Simulation summary

| Formula | Case | Method | Remark | Energy change on ligand uptake [eV] |
|---|---|---|---|---|
| GeO2 (rutile, P4₂/mnm, clean (110) surface) | reaction Ge* + HCOOH(g) → Ge(HCOO)* + H* (on O) at a top Ge atom (originally bonded to 5 O), in-plane supercell area: 1.43 nm2 | HSE06-D3(BJ)//r²SCAN+rVV10 | not checked against measurements; sensitive to the slab's thickness | -2.42 |
| amorphous AlOF | reaction Al(OCH3)2* + F* + Si(CH3)3(OCH3)(g) → Al(OCH3)3* + SiF(CH3)3(g) at a top Al atom (originally bonded to 4 F and 2 O), in a rebuilt form of the surface, 1.39 nm² cell | rev-vdW-DF2//r²SCAN+rVV10 | not checked against measurements; one site of one small amorphous model | -0.18 |